Simulation summary

InP3 on Si(001) / r2SCAN with HSE06 band edges (remark: this method failed its lab check) / electron barrier 0.24 eV / hole barrier 0.88 eV
La0.5Tb0.5O1.09N0.27/Si insulator-semiconductor interface / r2SCAN with hybrid band edges (remark: a learned potential made the glass; this method failed its lab check; 4f levels left out) / electron barrier 1.072 eV / hole barrier 1.227 eV
interface between CrB and Ge(100) / r2SCAN with HSE06 band edges (remark: this method failed its lab check) / electron barrier 0.56 eV / hole barrier 0.09 eV
Mo2N(001)/SrHBr(001) contact / r2SCAN+rVV10 with HSE06 band edges (remark: this method failed a lab check: a barrier's change between two metals on one substrate) / electron barrier 0.89 eV / hole barrier 3.89 eV